Formula & Space group & Functional & Remark & Heat of formation [eV/atom] \\
\hline
ordered Nb$_{0.5}$Ta$_{0.5}$Al & Cmmm & r2SCAN+rVV10 & doubtful: it includes the strain energy of another functional's geometry & -0.3 \\
ordered Mg$_{0.25}$Cd$_{0.75}$Ge$_{2}$ & R$\bar{3}$m & PBEsol & - & 0.1 \\
BaGeF$_{6}$ (barium fluorogermanate) & R$\bar{3}$m & PBEsol & - & -3.1 \\
Ga2Al2BP5 & R3m & rev-vdW-DF2 & doubtful: it includes the strain energy of another functional's geometry & -0.4 \\
AgHg$_{2}$GaTe$_{4}$ & I$\bar{4}$2m & MACE-MPA-0 (machine-learned potential) & - & -0.3 \\
ordered Ta$_{1.5}$Nb$_{0.5}$N & P3m1 & PET-OMat-S (machine-learned potential) & - & -0.8 \\
RbSrMgIn & F$\bar{4}$3m & r2SCAN & - & 0.0 \\
CdGa4P4S & R3m & LDA & doubtful: it includes the strain energy of another functional's geometry & -0.5 \\
SrCu$_{3}$Ag$_{2}$ & Imm2 & MS-B86bl & - & 0.1 \\
MgIn$_{2}$ & Cmmm & optB88-vdW & doubtful: it includes the strain energy of another functional's geometry & 0.0 \\
GaAl$_{6}$P$_{4}$As$_{3}$ & R3m & SCAN & doubtful: it includes the strain energy of another functional's geometry & -0.6 \\
Ge$_{2}$SnN$_{4}$ & R3m & LDA & doubtful: it includes the strain energy of another functional's geometry & -0.3 \\